{"compound": "V₆NiPd", "space_group": "Pm3̄", "method": "r²SCAN", "nearest neighbours (V–V) [Å]": 2.31, "nearest neighbours (V–Ni) [Å]": 2.63, "nearest neighbours (V–Pd) [Å]": 2.65}
{"compound": "Ca₆Au₂S", "space_group": "P2₁/c", "method": "r²SCAN", "nearest neighbours (Ca–S) [Å]": 2.74, "nearest neighbours (Ca–Au) [Å]": 2.99}
{"compound": "Y₂FeCoSi₂", "space_group": "P4̄m2", "method": "r²SCAN", "nearest neighbours (Co–Si) [Å]": 2.34, "nearest neighbours (Fe–Si) [Å]": 2.34, "nearest neighbours (Y–Fe) [Å]": 2.90}
{"compound": "Gd₇Pd₃", "space_group": "P6₃mc", "method": "r²SCAN", "nearest neighbours (Gd–Pd) [Å]": 2.89}
{"compound": "K₃Ce₃InSe₈", "space_group": "R3̄m", "method": "r²SCAN+rVV10", "nearest neighbours (In–Se) [Å]": 2.83, "nearest neighbours (Ce–Se) [Å]": 2.93, "nearest neighbours (K–Se) [Å]": 3.29}
{"compound": "K2UGeS4", "space_group": "P2/m", "method": "r²SCAN+rVV10", "nearest neighbours (U–S) [Å]": 2.66, "nearest neighbours (Ge–S) [Å]": 2.74, "nearest neighbours (K–S) [Å]": 3.14}
{"compound": "Y₂Ir₃Zn", "space_group": "R3̄m", "method": "r²SCAN", "nearest neighbours (Ir–Zn) [Å]": 2.58, "nearest neighbours (Y–Ir) [Å]": 2.98}
{"compound": "TiPtCu", "space_group": "Cmcm", "method": "r²SCAN", "nearest neighbours (Ti–Cu) [Å]": 2.60, "nearest neighbours (Pt–Cu) [Å]": 2.68}
{"compound": "BaCu₃S₃", "space_group": "Pm3̄n", "method": "r²SCAN", "nearest neighbours (Cu–S) [Å]": 2.29, "nearest neighbours (Ba–Cu) [Å]": 3.61}
{"compound": "Li₃Ga₂", "space_group": "R3̄m", "method": "r²SCAN", "nearest neighbours (Li–Ga) [Å]": 2.65, "nearest neighbours (Li–Li) [Å]": 2.65}
{"compound": "CuGa₄", "space_group": "Cmcm", "method": "r²SCAN", "nearest neighbours (Cu–Ga) [Å]": 2.52, "nearest neighbours (Ga–Ga) [Å]": 2.52}
{"compound": "K₅CuO₂S", "space_group": "P4/mmm", "method": "r²SCAN+rVV10", "nearest neighbours (Cu–O) [Å]": 1.78, "nearest neighbours (K–O) [Å]": 2.57, "nearest neighbours (K–S) [Å]": 3.38}
{"compound": "C₁₈H₁₁BrN₃O₄Re", "space_group": "P1̄", "method": "r²SCAN+rVV10", "nearest neighbours (O–H) [Å]": 0.99, "nearest neighbours (C–H) [Å]": 1.08, "nearest neighbours (C–O) [Å]": 1.15, "nearest neighbours (C–N) [Å]": 1.33, "nearest neighbours (Re–C) [Å]": 1.89, "nearest neighbours (H–Br) [Å]": 2.24}
{"compound": "ScZrPd", "space_group": "Cmcm", "method": "r²SCAN", "nearest neighbours (Sc–Pd) [Å]": 2.83, "nearest neighbours (Zr–Pd) [Å]": 2.91}
{"compound": "Nb₂Rh₅Al", "space_group": "Pbam", "method": "r²SCAN", "nearest neighbours (Rh–Al) [Å]": 2.55, "nearest neighbours (Nb–Rh) [Å]": 2.66}
{"compound": "TiPt₉Cu₂", "space_group": "P4/mmm", "method": "r²SCAN", "nearest neighbours (Pt–Cu) [Å]": 2.71, "nearest neighbours (Pt–Pt) [Å]": 2.74, "nearest neighbours (Ti–Pt) [Å]": 2.74}
{"compound": "Rh₂AuSn", "space_group": "Fm3̄m", "method": "r²SCAN", "nearest neighbours (Rh–Au) [Å]": 2.75, "nearest neighbours (Rh–Sn) [Å]": 2.75}
{"compound": "Y3HfAl8", "space_group": "R3m", "method": "r²SCAN", "nearest neighbours (Al–Al) [Å]": 2.69, "nearest neighbours (Y–Al) [Å]": 3.15, "nearest neighbours (Hf–Al) [Å]": 3.16}
{"compound": "Sc₆Mn₅Al₇", "space_group": "P6₃/mcm", "method": "r²SCAN", "nearest neighbours (Mn–Mn) [Å]": 2.60, "nearest neighbours (Mn–Al) [Å]": 2.62, "nearest neighbours (Sc–Al) [Å]": 3.05}
{"compound": "KCdBr₂Cl", "space_group": "P2₁/m", "method": "r²SCAN+rVV10", "nearest neighbours (Cd–Cl) [Å]": 2.50, "nearest neighbours (Cd–Br) [Å]": 2.78, "nearest neighbours (K–Cl) [Å]": 3.01}
{"compound": "C₂₄H₂₀N₄", "space_group": "I4̄2m", "method": "r²SCAN+rVV10", "nearest neighbours (C–H) [Å]": 1.08, "nearest neighbours (C–C) [Å]": 1.37, "nearest neighbours (C–N) [Å]": 1.43}
{"compound": "SrIrPdGe₂", "space_group": "I4̄m2", "method": "r²SCAN", "nearest neighbours (Ir–Ge) [Å]": 2.49, "nearest neighbours (Pd–Ge) [Å]": 2.49, "nearest neighbours (Sr–Ge) [Å]": 3.32}
{"compound": "In₁₂Ga₂Sn₅", "space_group": "C2/m", "method": "r²SCAN", "nearest neighbours (Ga–Ga) [Å]": 2.69, "nearest neighbours (In–Ga) [Å]": 2.83, "nearest neighbours (Ga–Sn) [Å]": 2.95, "nearest neighbours (In–Sn) [Å]": 2.95, "nearest neighbours (In–In) [Å]": 3.04}
{"compound": "HfSe", "space_group": "Pnma", "method": "r²SCAN", "nearest neighbours (Hf–Se) [Å]": 2.73}
{"compound": "C₁₄H₃₂CaN₁₀O₁₆", "space_group": "P1̄", "method": "r²SCAN+rVV10", "nearest neighbours (Ca–O) [Å]": 2.27}
{"compound": "Ba₂PbIrO₆", "space_group": "C2/m", "method": "r²SCAN", "nearest neighbours (Ir–O) [Å]": 1.94, "nearest neighbours (Pb–O) [Å]": 2.44, "nearest neighbours (Ba–O) [Å]": 2.70}
{"compound": "Cs₂BiCu₃F₁₂", "space_group": "R3̄m", "method": "r²SCAN+U", "nearest neighbours (Cu–F) [Å]": 1.90, "nearest neighbours (Bi–F) [Å]": 2.15, "nearest neighbours (Cs–F) [Å]": 3.18}
{"compound": "Ag₂MnP₂S₆", "space_group": "C2/c", "method": "r²SCAN+rVV10", "nearest neighbours (P–S) [Å]": 2.03, "nearest neighbours (Ag–S) [Å]": 2.47, "nearest neighbours (Mn–S) [Å]": 2.56}
{"compound": "YAg3Al2", "space_group": "Cmmm", "method": "r²SCAN", "nearest neighbours (Al–Al) [Å]": 2.68, "nearest neighbours (Ag–Al) [Å]": 2.70, "nearest neighbours (Y–Ag) [Å]": 3.07}
{"compound": "Sr2Ni3Sn5", "space_group": "Ibam", "method": "r²SCAN", "nearest neighbours (Ni–Sn) [Å]": 2.55, "nearest neighbours (Sr–Sn) [Å]": 3.19}
{"compound": "YCo₂Ga₃", "space_group": "Cmcm", "method": "r²SCAN", "nearest neighbours (Co–Ga) [Å]": 2.35, "nearest neighbours (Y–Ga) [Å]": 2.96}
{"compound": "LiLuNiSn", "space_group": "F4̄3m", "method": "r²SCAN", "nearest neighbours (Li–Lu) [Å]": 2.78, "nearest neighbours (Li–Sn) [Å]": 2.78, "nearest neighbours (Lu–Ni) [Å]": 2.78}